Simulation summary

Task: estimate the DFT-HSE06 result for Pt$_2$Cu(001) (Pnma, no. 62) (film thickness 12.2 Å) (remark: doubtful: it includes the strain energy of another functional's geometry).
Answer: surface formation energy 1.69 J/m^2

Task: estimate the DFT-HSE06 result for a neutral Pb-on-Ca antisite (Pb$_{Ca}$) in Sr$_2$CaPbS$_4$ (P2/m, no. 10) (32 atoms/cell).
Answer: average outward displacement of the defect's nearest neighbors 0.076 Å and largest displacement magnitude among host-lattice atoms 0.078 Å